RhCu4Zn5 (P4/mmm), (110) slab, 4.2 Å film by DFT-r2SCAN -> surface energy σ 1.4 J m-2
Ba2CuO2F2 (I4/mmm), neutral F vacancy, 35-atom cell, from the pure elements by SevenNet-0 (machine-learned potential) -> defect formation energy 4.4 eV